* LaBiO2Se [P2_1/m]: PBEsol bulk modulus 80 GPa
* Hf4C2SiGe (11-20) surface [P-6m2], 8.1 Å thin film: r2SCAN+D3(BJ) electron work function 3.37 eV
* NbMo3S4Se4 [Cm]: r2SCAN (remark: doubtful: it includes the strain energy of another functional's geometry) formation enthalpy -0.93 eV atom⁻¹
* YRu2CP [Cmcm]: PBEsol formation enthalpy -0.74 eV atom⁻¹
* ScAgTe2 [P2/m], neutral Sc vacancy (V_Sc) (site 1 of 2), supercell size: 32 atoms, reference: pure elements: PET-OMat-S (machine-learned potential) defect formation enthalpy ΔHf 3.64 eV
* Cd3Hg2SeS4 [Imm2]: Stillinger-Weber (force field) transverse sound velocity vt of the polycrystalline aggregate 2.275 km/s, elastic Debye temperature θD 256.4 K
* Sc2Ag2SnS6 (010) surface [C2/m], 5.6 Å thin film: HSEsol valence band maximum below the vacuum level 5.57 eV
* AgPd4Sn [R3]: PET-MAD-S 1.6 (machine-learned potential) bulk modulus 135 GPa
* FeIrGa [P-62m]: r2SCAN (remark: without LO-TO splitting) top zone-centre optical mode 261 cm^-1
* V5Mo4Rh [P4/mmm]: PET-OMat-S (machine-learned potential) average volume per atom 14.4 Å3/atom
* Ca2AgAl7 [C222], Al-site Sn (Sn_Al) (site 4 of 5), 1-in-21 replacement: EV93 density of states within about 0.4 eV of the Fermi energy 0.281 states/eV per atom
* Sr2In [P31m], neutral In vacancy (V_In) (9-fold site), strontium-rich, 27 atoms/cell: HSE06 (remark: doubtful: it includes the strain energy of another functional's geometry) defect formation enthalpy ΔHf 0.14 eV
* Sr2Pt4Zn3In [P-4m2], neutral Sr-on-Pt antisite (site 1 of 3), 30-atom cell, from the pure elements: r2SCAN defect formation enthalpy ΔHf 2.41 eV
* Cs3SO4F [P-43m], neutral O self-interstitial (O_i), cell size N_atoms = 36: WC net μ_spin per cell 2 μB
* Cs4HClBr2 [P2/m], Cl-site S (S_Cl), 1-in-4 replacement: r2SCAN (remark: doubtful) largest on-site spin moment 0.868 μB
* thortveitite-type indium germanate, In-site Ni (Ni_In), 1-in-6 replacement: r2SCAN net μ_spin per cell 3 μB, largest on-site spin moment 2.080 μB
* BaTa5O8 [P4/m]: optB86b-vdW density of states within about 0.4 eV of the Fermi energy 0.163 states/eV per atom
* MoPt4 (110) surface [I4/mmm], 7.7 Å thin film: r2SCAN+SOC electron work function 5.15 eV
* hexagonal La2O3 [P-3m1], (10-11) surface, 8.9 Å film: PBEsol electron affinity (EA) 0.97 eV [experimental value: La2O3 (P-3m1): electron affinity 1.9 eV]
* LuCuAs2 [P4/nmm], Co substituting for Cu, 1 in 8: SevenNet-0 (machine-learned potential) substitution energy E_sub -0.06 eV
* LaPdAuGe2 (100) surface [P4/nmm], 8.8 Å thin film: r2SCAN calculated energy gap 0.00 eV
* PtCu2Al (110) surface [F-43m], 4.2 Å thin film: r2SCAN (remark: doubtful) density of states within about 0.2 eV of the Fermi energy 0.370 states/eV per atom
* Sc2AlNbO7 [Cm], neutral O vacancy (site 4 of 5), 33-atom cell: HSE06 calculated largest energy gap near the Fermi level 2.892 eV, calculated energy gap between occupied and unoccupied states 2.757 eV
* MgCd3Te4 [Amm2], Bi substituting for Te (next to 2 Cd and 2 Mg), 1 in 16: PBEsol substitution energy E_sub 2.23 eV
* Sc4GaAl3N8 [Cm]: HSE06 calculated largest energy gap near the Fermi level 3.835 eV, calculated energy gap between occupied and unoccupied states 3.835 eV
* Hf4Ga2S [P-1]: r2SCAN density of states within about 0.4 eV of the Fermi energy 0.544 states/eV per atom
* InNiO3 [R3c]: PET-OMat-S (machine-learned potential) elastic modulus C44 52.02 GPa, VRH Poisson's ratio 0.320, vL (polycrystal) 5.529 km/s, transverse sound velocity vt of the polycrystalline aggregate 2.847 km/s, elastic Debye temperature θD 424.0 K
* RuCoNi2 (11-20) surface [P-6m2], 7.6 Å thin film: WC density of states within about 0.2 eV of the Fermi energy 1.588 states/eV per atom, spin polarisation of the electronic states near the Fermi level -37.30 %, largest on-site spin moment 1.933 μB
* HfIr3B4 [P-3], neutral Hf vacancy (V_Hf), cell size N_atoms = 48: r2SCAN density of states within about 0.4 eV of the Fermi energy 0.174 states/eV per atom
* MnRh2Sb [I4/mmm], (100) surface, 8.2 Å film: r2SCAN density of states within about 0.2 eV of the Fermi energy 0.493 states/eV per atom, spin polarisation of the electronic states near the Fermi level 19.82 %, largest on-site spin moment 4.452 μB
* Pt2Cu5Ge (100) surface [Pbam], 7.9 Å thin film: r2SCAN electron work function 4.59 eV
* Rh7Co2 (0001) surface [P-31m], 12.8 Å thin film: optB86b-vdW (remark: not the ground state; doubtful: it includes the strain energy of another functional's geometry) surface energy per unit area 2.25 J m-2